Crystal & Space group & Method & Polycrystalline transverse sound velocity [km/s] & Elastic Debye temperature θ$_D$ [K] \\
\hline
rhombohedral Au$_3$Na$_2$KSbAs & #160 & SG4 & 1.463 & 167.3 \\